gas-phase dissociation AlMe(vinyl) → Al(vinyl) + CH3 by r²SCAN-D4//ωB97X-D3(BJ) (remark: not checked against measurements) => bond cleavage energy at 0 K 1.99 eV
the gas-phase dissociation MoCl2(CO) → MoCl2 + CO by PBE0-D3(BJ)//ωB97X-D3(BJ) (remark: not checked against measurements; a ground state's spin is unsure) => bond cleavage energy at 0 K 1.21 eV
gas-phase dissociation HfCpMe → HfMe + Cp by PBE0-D3(BJ)//ωB97X-D3(BJ) (remark: not checked against measurements) => bond cleavage energy at 0 K 4.38 eV
Br atom loss from gaseous CoBr2 to form CoBr by r²SCAN-D4//ωB97X-D3(BJ) (remark: not checked against measurements) => bond cleavage energy at 0 K 3.75 eV
reaction Mo(C4H6)(CO)4(g) → Mo(C4H6)(CO)3(g) + CO(g), ligand: butadiene by PBE0-D3(BJ)//ωB97X-D3(BJ) (remark: not checked against measurements) => bond cleavage energy at 0 K 1.43 eV
the gas-phase dissociation MoCp(NH2) → Mo(NH2) + Cp by r²SCAN-D4//ωB97X-D3(BJ) (remark: not checked against measurements; a structure keeps a stray imaginary mode) => bond cleavage energy at 0 K 3.58 eV
the gas-phase dissociation H2CN → CH2 + N, parent molecule: methaniminyl radical by CCSD(T)//ωB97X-D3(BJ) (remark: not checked against measurements) => bond cleavage energy at 0 K 6.30 eV
gas-phase dissociation Se(OH)(OMe) → Se(OH) + OCH3 by ωB97M-V//ωB97X-D3(BJ) (remark: not checked against measurements) => bond cleavage energy at 0 K 2.36 eV
gas-phase dissociation HfMe(NMe2) → HfMe + NMe2 by CCSD(T)//ωB97X-D3(BJ) (remark: not checked against measurements; the spin-orbit correction may lower a closed shell slightly too much) => bond cleavage energy at 0 K 4.10 eV
O atom loss from gaseous B(O)H to form BH by PBE0-D3(BJ)//ωB97X-D3(BJ) (remark: not checked against measurements) => bond cleavage energy at 0 K 9.61 eV
the gas-phase dissociation MoO2Cl2(SMe2) → MoO2Cl2 + Me2S by r²SCAN-D4//ωB97X-D3(BJ) (remark: not checked against measurements) => bond cleavage energy at 0 K 0.59 eV
gas-phase dissociation SiF3(Me-amd) → SiF2(Me-amd) + F, Me-amd: N,N'-dimethylacetamidinato by ωB97M-V//ωB97X-D3(BJ) (remark: not checked against measurements) => bond cleavage energy at 0 K 6.96 eV
gas-phase dissociation HfCl4(NCMe) → HfCl3(NCMe) + Cl, NCMe: acetonitrile by PBE0-D3(BJ)//ωB97X-D3(BJ) (remark: not checked against measurements) => bond cleavage energy at 0 K 4.49 eV
reaction Pd(PF3)3(g) → Pd(PF3)2(g) + PF3(g) by B2GP-PLYP-D3(BJ)//ωB97X-D3(BJ) (remark: not checked against measurements) => bond cleavage energy at 0 K 1.11 eV
gas-phase dissociation AlMe2(SiH3) → AlMe(SiH3) + CH3 by PBE0-D3(BJ)//ωB97X-D3(BJ) (remark: not checked against measurements) => bond cleavage energy at 0 K 3.30 eV
gas-phase dissociation Ta(NtBu)F → TaF + NtBu by ωB97M-V//ωB97X-D3(BJ) (remark: not checked against measurements; spin-contaminated) => bond cleavage energy at 0 K 5.74 eV
gas-phase dissociation MoCpCl(CO)2 → MoCl(CO)2 + Cp by B2GP-PLYP-D3(BJ)//ωB97X-D3(BJ) (remark: not checked against measurements; a ground state's spin is unsure) => bond cleavage energy at 0 K 4.44 eV
gas-phase dissociation HfCl2(NMe2)2 → HfCl2(NMe2) + NMe2 by B2GP-PLYP-D3(BJ)//ωB97X-D3(BJ) (remark: not checked against measurements) => bond cleavage energy at 0 K 4.25 eV
the gas-phase dissociation RhCl(CO)3 → RhCl(CO)2 + CO by ωB97M-V//ωB97X-D3(BJ) (remark: not checked against measurements) => bond cleavage energy at 0 K 1.29 eV
the gas-phase dissociation CuCp(C2H4) → CuCp + C2H4 by PBE0-D3(BJ)//ωB97X-D3(BJ) (remark: not checked against measurements) => bond cleavage energy at 0 K 1.83 eV
H atom loss from gaseous ScHCl2 to form ScCl2 by ωB97M-V//ωB97X-D3(BJ) (remark: not checked against measurements) => bond cleavage energy at 0 K 2.97 eV
F atom loss from gaseous CF3OCF3 to form CF3OCF2, parent molecule: bis(trifluoromethyl) ether by B2GP-PLYP-D3(BJ)//ωB97X-D3(BJ) (remark: not checked against measurements) => bond cleavage energy at 0 K 5.26 eV
O atom loss from gaseous SiOI to form SiI by ωB97M-V//ωB97X-D3(BJ) (remark: not checked against measurements) => bond cleavage energy at 0 K 5.62 eV
Cl atom loss from gaseous GaCl(AsH3) to form Ga(AsH3) by PBE0-D3(BJ)//ωB97X-D3(BJ) (remark: not checked against measurements) => bond cleavage energy at 0 K 4.63 eV
the gas-phase dissociation 4-MeOC6H4NH2 → C6H6NO (SMILES Nc1ccc([O])cc1) + CH3, parent molecule: 4-methoxyaniline by r²SCAN-D4//ωB97X-D3(BJ) (remark: not checked against measurements) => bond cleavage energy at 0 K 2.06 eV
reaction HfF4(CO)(g) → HfF4(g) + CO(g) by PBE0-D3(BJ)//ωB97X-D3(BJ) (remark: not checked against measurements) => bond cleavage energy at 0 K 0.29 eV
I atom loss from gaseous WO2I2 to form WO2I by r²SCAN-D4//ωB97X-D3(BJ) (remark: not checked against measurements) => bond cleavage energy at 0 K 3.34 eV
H atom loss from gaseous Ru(O)H2 to form Ru(O)H by ωB97M-V//ωB97X-D3(BJ) (remark: not checked against measurements) => bond cleavage energy at 0 K 2.74 eV
O atom loss from gaseous TiOBr to form TiBr by ωB97M-V//ωB97X-D3(BJ) (remark: not checked against measurements; unsure, as CCSD(T) disagrees) => bond cleavage energy at 0 K 6.91 eV
gas-phase dissociation LaCl3(OMe2) → LaCl3 + Me2O by B2GP-PLYP-D3(BJ)//ωB97X-D3(BJ) (remark: not checked against measurements) => bond cleavage energy at 0 K 1.31 eV
Cl atom loss from gaseous RuH2Cl to form RuH2 by ωB97M-V//ωB97X-D3(BJ) (remark: not checked against measurements; a species has a lower, rearranged form) => bond cleavage energy at 0 K 3.40 eV
the gas-phase dissociation TaCl5(SMe2) → TaCl5 + Me2S by r²SCAN-D4//ωB97X-D3(BJ) (remark: not checked against measurements) => bond cleavage energy at 0 K 0.91 eV